DFT results

Formula, System, Method, Remark, Transition level above valence band of amorphous In3GaZn2O8 (+1/0) [eV]
O interstitial near the amorphous Al2O3/amorphous In3GaZn2O8 interface, "2.2 Å into the amorphous Al2O3 from interface 1, bonded to 1 Al + 1 In + 1 O at charge +2, bonded to 2 Al + 1 In at charge -2", r2SCAN, one site in one model; the glass itself may hold the carrier; the same calculation in HSE06 missed its lab check, 0.28